- Mo in P63/mmc: r2SCAN theoretical density 9.98 g/cm^3, atomisation energy per atom 5.13 eV atom⁻¹, total density of states (TDOS) at E_F 1.141 per eV per atom; vs measured: Mo (Im-3m): cohesive energy 6.82 eV per atom (0 K); Mo (cubic, Im-3m): density 10.2 g/cm³
- Fe8Co2Ga in C2/m: r2SCAN theoretical density 8.15 g/cm^3, energy relative to competing phases 45 meV atom⁻¹, atomisation energy per atom 4.60 eV atom⁻¹, total density of states (TDOS) at E_F 0.45 per eV per atom